Computed values

According to transition-state theory on HSE06-D3(BJ)//r2SCAN+rVV10, the reaction OH* + PhCOOH → C7H5O2* + H2O (PhCOOH = benzoic acid) on amorphous SiO₂ surface with an OH density of 4.1 nm⁻² (1.45 nm² cell, gas at 10 Pa) (remark: not checked against measurements; one patch of a glass that a learned potential made; the slab has a lower form; with estimated vibrations) has an activation energy from the local Arrhenius slope for gaseous product desorption at 250 °C of 0.56 eV and a log10 of the first-order rate constant for desorption of the gaseous product in s⁻¹ at 250 °C of 10.0.